DFT results

r²SCAN+rVV10 predicts that As4 K12 O17 (P1) has a compression modulus of 35 GPa.

r²SCAN predicts that Co2 Sn1 Th1 (Fm-3m) has a maximum local moment m_max of 1.36 μB, a μ_0M_s of 0.33 T, an unsigned degree of spin polarisation at E_F of 0.00 % and an energetic preference for ferromagnetism over the lowest-lying alternative ordering of 118 meV per magnetic atom.